Relaxed structures from a DFT study of RhH(PF3)4 adsorbed on Rh(111) precovered with 1.9 PF3 per nm²

They can include metastable forms and reference structures, such as a clean host or a free molecule. Learned potentials proposed many of the starting structures, and made any amorphous part.

A slab (F21HP7Rh101), relaxed in rev-vdW-DF2 with the first 50 atoms held:
130
Lattice="13.4753 0 0 -6.7377 11.67 0 0 0 25" pbc="T T F"
Rh 0 1.556 6
Rh 2.695 1.556 6
Rh 5.39 1.556 6
Rh 8.085 1.556 6
Rh 10.78 1.556 6
Rh -1.347 3.89 6
Rh 1.348 3.89 6
Rh 4.043 3.89 6
Rh 6.738 3.89 6
Rh 9.433 3.89 6
Rh -2.695 6.224 6
Rh 0 6.224 6
Rh 2.695 6.224 6
Rh 5.39 6.224 6
Rh 8.085 6.224 6
Rh -4.043 8.558 6
Rh -1.347 8.558 6
Rh 1.348 8.558 6
Rh 4.043 8.558 6
Rh 6.738 8.558 6
Rh -5.39 10.892 6
Rh -2.695 10.892 6
Rh 0 10.892 6
Rh 2.695 10.892 6
Rh 5.39 10.892 6
Rh 1.348 0.778 8.2
Rh 4.043 0.778 8.2
Rh 6.738 0.778 8.2
Rh 9.433 0.778 8.2
Rh 12.128 0.778 8.2
Rh 0 3.112 8.2
Rh 2.695 3.112 8.2
Rh 5.39 3.112 8.2
Rh 8.085 3.112 8.2
Rh 10.78 3.112 8.2
Rh -1.347 5.446 8.2
Rh 1.348 5.446 8.2
Rh 4.043 5.446 8.2
Rh 6.738 5.446 8.2
Rh 9.433 5.446 8.2
Rh -2.695 7.78 8.2
Rh 0 7.78 8.2
Rh 2.695 7.78 8.2
Rh 5.39 7.78 8.2
Rh 8.085 7.78 8.2
Rh -4.043 10.114 8.2
Rh -1.347 10.114 8.2
Rh 1.348 10.114 8.2
Rh 4.043 10.114 8.2
Rh 6.738 10.114 8.2
Rh 8.082 0.002 10.329
Rh 9.433 2.335 10.344
Rh 2.692 4.661 10.348
Rh 5.394 4.679 10.343
Rh -0.009 9.337 10.342
Rh 2.694 9.332 10.339
Rh 4.052 11.667 10.345
Rh 0.009 0.004 10.375
Rh 5.382 0.013 10.358
Rh -1.335 2.336 10.364
Rh 1.343 2.332 10.368
Rh 4.042 2.327 10.361
Rh 6.726 2.337 10.363
Rh -0.002 4.675 10.367
Rh 8.079 4.679 10.377
Rh 10.772 4.672 10.367
Rh -4.051 7.015 10.429
Rh -1.348 6.993 10.369
Rh 1.341 6.997 10.358
Rh 4.051 7.008 10.362
Rh 6.76 7.007 10.421
Rh -2.703 9.329 10.38
Rh 5.409 9.338 10.378
Rh 8.084 9.32 10.431
Rh -4.048 11.657 10.359
Rh 8.092 1.534 12.497
Rh 10.761 1.538 12.508
Rh 2.691 1.567 12.519
Rh 9.468 3.835 12.498
Rh -1.342 3.894 12.52
Rh 1.362 3.894 12.511
Rh 4.03 3.897 12.517
Rh 6.703 3.874 12.501
Rh -2.656 6.205 12.535
Rh 2.706 6.208 12.508
Rh 5.356 6.184 12.535
Rh -1.302 8.558 12.498
Rh 1.343 8.584 12.505
Rh 3.971 8.553 12.488
Rh -5.395 10.922 12.546
Rh -2.687 10.942 12.491
Rh 0.024 10.895 12.497
Rh 2.676 10.903 12.497
Rh 5.367 10.927 12.51
Rh -0.003 1.565 12.703
Rh 5.394 1.564 12.701
Rh 0.026 6.223 12.71
Rh 8.114 6.052 12.824
Rh 6.565 8.61 12.83
Rh -3.897 8.653 12.84
H 8.082 7.786 13.276
P -0.03 1.707 14.84
P 5.32 1.675 14.842
F 8.792 3.767 14.813
P 0.218 6.275 14.845
F 4.173 9.023 14.802
P 5.771 8.534 14.945
F -2.064 10.133 14.886
P 8.475 5.408 14.964
P -3.421 9.191 14.972
Rh 8.062 7.772 15.109
F 1.573 5.816 15.509
F 3.995 1.269 15.591
F 12.098 2.057 15.579
F 0.892 2.77 15.555
F 5.542 3.062 15.553
F 0.068 7.646 15.602
F 0.379 0.46 15.702
F 6.337 0.827 15.69
F -0.758 5.415 15.728
F 9.857 5.562 15.741
F 5.261 7.212 15.679
F -4.16 10.334 15.793
F 7.423 5.056 16.107
F -2.699 8.312 16.092
F 5.938 9.594 16.125
P 8.038 7.777 17.319
F 9.061 6.877 18.103
F 6.731 7.331 18.07
F -5.187 9.125 18.088
